Zn6Au3La2 (P-62m) by r2SCAN => wavelength at the reflectance minimum 500 nm, reflectance R(λ_dip) 58 %
bcc Fe by r2SCAN => wavelength at the reflectance minimum 410 nm, reflectance R(λ_dip) 45 %
AlZnAg3Mg (Cmcm) by r2SCAN => wavelength at the reflectance minimum 470 nm, reflectance R(λ_dip) 67 %
Sn3Ag4Ba2Ge (P-4m2) by r2SCAN => wavelength at the reflectance minimum 510 nm, reflectance R(λ_dip) 34 %
SnGa2AgSr (Imm2) by r2SCAN => wavelength at the reflectance minimum 430 nm, reflectance R(λ_dip) 55 %
Ir2CoTi (P4/mmm) by r2SCAN => wavelength at the reflectance minimum 630 nm, reflectance R(λ_dip) 56 %
InNi3Ge2 (P6/mmm) by r2SCAN => wavelength at the reflectance minimum 440 nm, reflectance R(λ_dip) 35 %
RhFeTi2 (Fm-3m) by r2SCAN => wavelength at the reflectance minimum 440 nm, reflectance R(λ_dip) 48 %
ZnRh3Ta2 (P-3m1) by r2SCAN => wavelength at the reflectance minimum 540 nm, reflectance R(λ_dip) 47 %
Ga3Zn4AgBa2 (P-4m2) by r2SCAN => wavelength at the reflectance minimum 720 nm, reflectance R(λ_dip) 58 %
ZrSbSe (Immm) by r2SCAN => wavelength at the reflectance minimum 470 nm, reflectance R(λ_dip) 43 %
Ni4Cu3YO12 (Im-3) by r2SCAN+U => wavelength at the reflectance minimum 520 nm, reflectance R(λ_dip) 23 %
ErB2C2 (P4/mbm) by r2SCAN => wavelength at the reflectance minimum 450 nm, reflectance R(λ_dip) 21 %
Zr3Mg3Sc (P6_3/m) by r2SCAN => wavelength at the reflectance minimum 690 nm, reflectance R(λ_dip) 56 %
Mo3V4Nb (Pmmm) by r2SCAN => wavelength at the reflectance minimum 420 nm, reflectance R(λ_dip) 55 %
GaIr4La2P3 (P-4m2) by r2SCAN => wavelength at the reflectance minimum 470 nm, reflectance R(λ_dip) 40 %
HgCa2Sb (Amm2) by r2SCAN+rVV10 => wavelength at the reflectance minimum 430 nm, reflectance R(λ_dip) 39 %
In2La6NF (Fm-3m) by r2SCAN+rVV10 => wavelength at the reflectance minimum 540 nm, reflectance R(λ_dip) 55 %
SnPd5Y6 (Cmmm) by r2SCAN => wavelength at the reflectance minimum 430 nm, reflectance R(λ_dip) 28 %
ZnRh3Ti2 (P-3m1) by r2SCAN => wavelength at the reflectance minimum 650 nm, reflectance R(λ_dip) 47 %
Zn4MgY3 (R-3m) by r2SCAN => wavelength at the reflectance minimum 740 nm, reflectance R(λ_dip) 48 %
Zn3AgCa4 (R-3m) by r2SCAN => wavelength at the reflectance minimum 600 nm, reflectance R(λ_dip) 45 %
AgMg8Sc2 (P4/mmm) by r2SCAN => wavelength at the reflectance minimum 580 nm, reflectance R(λ_dip) 57 %
Y4InGa12 (Im-3m) by r2SCAN => wavelength at the reflectance minimum 720 nm, reflectance R(λ_dip) 68 %
Ga4AuPd (I4_1/amd) by r2SCAN => wavelength at the reflectance minimum 520 nm, reflectance R(λ_dip) 53 %
NiMoTi2 (P4/mmm) by r2SCAN => wavelength at the reflectance minimum 400 nm, reflectance R(λ_dip) 53 %
PdNiSc2 (P4/mmm) by r2SCAN => wavelength at the reflectance minimum 440 nm, reflectance R(λ_dip) 31 %
Sr4Au (Pm-3m) by r2SCAN => wavelength at the reflectance minimum 460 nm, reflectance R(λ_dip) 46 %
tetragonal GaNiMn2 by r2SCAN => wavelength at the reflectance minimum 550 nm, reflectance R(λ_dip) 50 %
U2N2Se (P-3m1) by r2SCAN => wavelength at the reflectance minimum 510 nm, reflectance R(λ_dip) 23 %
Ti3ZrC2S2 (P3m1) by r2SCAN => wavelength at the reflectance minimum 440 nm, reflectance R(λ_dip) 34 %
InRhNi2Sc4 (R-3m) by r2SCAN => wavelength at the reflectance minimum 440 nm, reflectance R(λ_dip) 38 %